First-principles data

r2SCAN with semicore states predicts that a Ga atom (bonded to 5 O at 1.85 to 2.05 Å) in amorphous Ga-Zn oxide (Ga:Zn = 1:1) (defect-free, quenched sample 8) (remark: such values missed their lab check; a learned potential made the glass) has a ⁷¹Ga C_Q of 9.5 MHz.
LAK on r2SCAN geometries gives a Ga atom (bonded to 5 O; to 4 O without the defect; 3.73 Å from the defect) at an O vacancy (charge +2; the missing O was bonded to 3 Ga; nearest metals Ga at 2.0 Å, Ga at 2.1 Å, Ga at 2.2 Å, In at 3.2 Å and Ga at 3.7 Å) in amorphous indium-gallium oxide (1:2 In:Ga) (remark: such values missed their lab check; a learned potential made the glass; includes a lasting rearrangement of the glass) a ⁷¹Ga C_Q of 23.4 MHz.
r²SCAN predicts that a Ga atom (bonded to 4 O; 3.96 Å from the defect) at an O vacancy (charge 0; the missing O was bonded to 3 In; nearest metals In at 1.5 Å, In at 2.3 Å, In at 2.8 Å, In at 3.8 Å and In at 3.9 Å) in amorphous In-Ga-Zn oxide (In:Ga:Zn = 4:1:1) (remark: such values missed their lab check; a learned potential made the glass; includes a lasting rearrangement of the glass) has a ⁷¹Ga C_Q of -16.5 MHz and an electric-field-gradient (EFG) asymmetry η of 0.47.
r2SCAN with semicore states gives a Ga atom (bonded to 5 O at 1.85 to 2.07 Å) in amorphous Ga2O3 (defect-free, quenched sample 6) (remark: such values missed their lab check; a learned potential made the glass) a ⁷¹Ga C_Q of -21.3 MHz.
HSE06 on r2SCAN geometries predicts that a Ga atom (bonded to 4 O; to 5 O without the defect; 3.11 Å from the defect) at an O vacancy with one H 2.8 Å away (charge -1; as H on metal; the missing O was bonded to 3 Ga; the metals nearest to the vacant site are Ga at 1.5 Å, Ga at 1.6 Å, Ga at 2.3 Å, Ga at 2.9 Å and Ga at 3.1 Å) in amorphous gallium-zinc oxide (5:1 Ga:Zn) (remark: such values missed their lab check; a learned potential made the glass; metals trap two of the electrons) has a ⁷¹Ga C_Q of -21.3 MHz.
HSE06 on r2SCAN geometries predicts that a Ga atom (bonded to 4 O; 3.05 Å from the defect) at an O vacancy (charge +2; the missing O was bonded to 2 Ga and 1 Zn; nearest metals Zn at 2.6 Å, Zn at 3.0 Å, Ga at 3.1 Å, Ga at 3.2 Å and Ga at 3.6 Å) in amorphous Ga-Zn oxide (Ga:Zn = 2:1) (remark: such values missed their lab check; a learned potential made the glass) has a ⁷¹Ga C_Q of 33.8 MHz.
HSE06 on r2SCAN geometries predicts that a Ga atom (bonded to 5 O; 3.98 Å from the defect) at an O vacancy with one H 2.9 Å away (charge -1; as H on metal; the missing O was bonded to 1 In and 2 Ga; the metals nearest to the vacant site are Ga at 1.4 Å, Ga at 1.6 Å, In at 2.2 Å, Ga at 2.8 Å and Ga at 3.5 Å) in amorphous phase of In-Ga-Zn-O with 2:3:1 cation stoichiometry (remark: such values missed their lab check; a learned potential made the glass; metals trap two of the electrons, and in HSE06 such forms are almost never as stable as charge +1; the sign means little, as η is near 1) has a ⁷¹Ga C_Q of -2.6 MHz.
HSE06 on r2SCAN geometries gives a Ga atom (neighbours O at 1.86, 1.94, 1.95 and 2.01 Å; H at 1.71 Å; nearest metal Zn at 2.87 Å; 1.71 Å from the defect) at an O vacancy holding one H (charge -1; as H on metal; the missing O was bonded to 2 In and 1 Ga; nearest metals Ga at 1.6 Å, In at 1.6 Å, In at 2.8 Å, Ga at 3.2 Å and Zn at 3.5 Å) in amorphous phase of In-Ga-Zn-O with 2:1:2 cation stoichiometry (remark: such values missed their lab check; a learned potential made the glass; it may ionize in a larger cell; metals trap two of the electrons, and in HSE06 such forms are almost never as stable as charge +1) a ⁷¹Ga C_Q of 20.2 MHz and an electric-field-gradient (EFG) asymmetry η of 0.19.
HSE06 on r2SCAN geometries gives a Ga atom (bonded to 4 O; 2.92 Å from the defect) at interstitial H (charge -1; as a hydroxyl; nearest metals Ga at 2.6 Å, In at 2.7 Å, In at 2.9 Å, In at 2.9 Å and Ga at 2.9 Å) in amorphous In-Ga oxide (In:Ga = 1:1) (remark: such values missed their lab check; a learned potential made the glass; metals trap two of the electrons, and in HSE06 such forms are almost never as stable as charge +1) a ⁷¹Ga C_Q of -36.0 MHz.
LAK on r2SCAN geometries gives a Ga atom (bonded to 4 O; 3.14 Å from the defect) at an O vacancy (charge +2; the missing O was bonded to 4 Ga; nearest metals Ga at 2.2 Å, Ga at 2.3 Å, Ga at 3.1 Å, Ga at 3.1 Å and Ga at 3.1 Å) in amorphous indium-gallium oxide (1:5 In:Ga) (remark: such values missed their lab check; a learned potential made the glass; includes a lasting rearrangement of the glass) a ⁷¹Ga C_Q of 31.3 MHz.
LAK on r2SCAN geometries gives a Ga atom (neighbours O at 1.82, 1.83 and 1.85 Å; H at 1.71 Å; nearest metal Zn at 3.07 Å; 1.71 Å from the defect) at an O vacancy holding one H (charge +1; as H on metal; the missing O was bonded to 3 Ga; nearest metals Ga at 1.8 Å, Ga at 1.9 Å, Ga at 2.5 Å, Zn at 3.4 Å and Zn at 3.6 Å) in amorphous gallium-zinc oxide (1:2 Ga:Zn) (remark: such values missed their lab check; a learned potential made the glass; includes a lasting rearrangement of the glass) a ⁷¹Ga C_Q of 22.8 MHz and an electric-field-gradient (EFG) asymmetry η of 0.57.
r²SCAN gives a Ga atom (bonded to 4 O; 3.88 Å from the defect) at interstitial H (charge -1; as H on metal; nearest metals In at 1.9 Å, In at 2.1 Å, Ga at 2.8 Å, In at 3.0 Å and Ga at 3.0 Å) in amorphous phase of In-Ga-Zn-O with 1:4:1 cation stoichiometry (remark: such values missed their lab check; a learned potential made the glass; usually not the lowest form at this charge) a ⁷¹Ga C_Q of 24.5 MHz and an electric-field-gradient (EFG) asymmetry η of 0.27.
r²SCAN predicts that a Ga atom (bonded to 5 O; 3.41 Å from the defect) at an O vacancy holding one H (charge +1; as H on metal; the missing O was bonded to 1 Ga and 3 Zn; nearest metals Zn at 1.9 Å, Zn at 1.9 Å, Ga at 2.4 Å, Zn at 3.0 Å and Ga at 3.4 Å) in amorphous In-Ga-Zn oxide (In:Ga:Zn = 1:3:2) (remark: such values missed their lab check; a learned potential made the glass) has a ⁷¹Ga C_Q of -8.6 MHz and an electric-field-gradient (EFG) asymmetry η of 0.84.
r²SCAN gives a Ga atom (bonded to 4 O; 3.50 Å from the defect) at interstitial H (charge -1; as H on metal; nearest metals Zn at 1.6 Å, Zn at 1.8 Å, Zn at 3.1 Å, Zn at 3.2 Å and Ga at 3.3 Å) in amorphous gallium-zinc oxide (1:5 Ga:Zn) (remark: such values missed their lab check; a learned potential made the glass; usually not the lowest form at this charge) a ⁷¹Ga C_Q of -10.0 MHz and an electric-field-gradient (EFG) asymmetry η of 0.23.
LAK on r2SCAN geometries predicts that a Ga atom (neighbours O at 1.83, 1.88, 1.89 and 1.89 Å; nearest metal Ga at 3.10 Å; 1.94 Å from the defect) at an O vacancy (charge +2; the missing O was bonded to 2 In and 1 Ga; nearest metals Ga at 1.9 Å, In at 2.5 Å, In at 2.8 Å, In at 3.2 Å and In at 3.6 Å) in amorphous indium-gallium oxide (2:1 In:Ga) (remark: such values missed their lab check; a learned potential made the glass; includes a lasting rearrangement of the glass) has a ⁷¹Ga C_Q of 25.2 MHz and an electric-field-gradient (EFG) asymmetry η of 0.30.
HSE06 on r2SCAN geometries predicts that a Ga atom (bonded to 5 O; to 4 O without the defect; 3.22 Å from the defect) at an O vacancy (charge +2; the missing O was bonded to 1 In, 2 Ga and 1 Zn; nearest metals In at 1.9 Å, Ga at 2.2 Å, Zn at 2.2 Å, Ga at 2.3 Å and Zn at 2.9 Å) in amorphous phase of In-Ga-Zn-O with 2:1:1 cation stoichiometry (remark: such values missed their lab check; a learned potential made the glass) has a ⁷¹Ga C_Q of -15.9 MHz.
LAK on r2SCAN geometries gives a Ga atom (with a share of the trapped electrons; neighbours O at 1.82, 1.86 and 1.91 Å; nearest metal In at 2.63 Å; 1.71 Å from the defect) at an O vacancy (charge 0; the missing O was bonded to 2 In and 1 Ga; nearest metals In at 1.5 Å, Ga at 1.7 Å, Zn at 2.5 Å, In at 2.7 Å and Ga at 3.0 Å) in low-density a-InGaZnO4 model with ρ = 4.75 g·cm⁻³ (remark: such values missed their lab check; a learned potential made the glass; includes a lasting rearrangement of the glass; the sign means little, as η is near 1) a ⁷¹Ga C_Q of 14.1 MHz and an electric-field-gradient (EFG) asymmetry η of 0.94.